Calculated properties

Crystal; Case; Functional; Remark; Result
bare Ti(0001); "surface Ti atom (bonded to 9 Ti, and to N of the adsorbate; level with the adsorbate-free surface's top heavy atom; one of 2 alike) beside the adsorbed product of the step NH3 → NH2* + H* (NH3 dissociates at a bond to H), coverage 0.84 per nm²"; r2SCAN ΔSCF on r2SCAN+rVV10 geometries; "its lab check passed, but had no case like this; the product may have lower forms"; "core-level Ti 2p3/2 binding energy (from the Fermi level, calibrated to one measured line) 453.76 eV; core-level Ti 2p3/2 binding-energy shift (relative to the substrate's own line) 0.03 eV; initial-state part of the Ti 2p3/2 shift (relative to the substrate's own line) 0.21 eV; final-state (screening) part of the Ti 2p3/2 shift (relative to the substrate's own line) -0.18 eV"
pristine TiN(100); Ti atom (bonded to 4 F, and to N of the surface) of intact adsorbed TiF4, coverage 0.86 per nm²; r2SCAN ΔSCF on r2SCAN+rVV10 geometries; "its lab check passed, but had no case like this; its calibration, in a metal, may not carry over; less sure for a transition metal in a compound"; core-level Ti 2p3/2 binding energy (from the Fermi level, calibrated to one measured line) 455.43 eV
TiO2(101) (anatase, clean surface); "surface Ti atom (bonded to 5 O, and to O of the adsorbate; 0.9 Å below the adsorbate-free surface's top heavy atom; one of 2 alike) beside intact adsorbed Mo(CO)6, coverage 0.86 per nm²"; HSE06 ΔSCF on r2SCAN+rVV10 geometries; "its lab check passed, but had no case like this; its calibration, in a metal, may not carry over; less sure, as electrons probably drifted into a level that the hole pulls down; less sure for a transition metal in a compound"; core-level Ti 2p3/2 binding energy (from the vacuum level of the adsorbate-free surface, calibrated to one measured line) 463.53 eV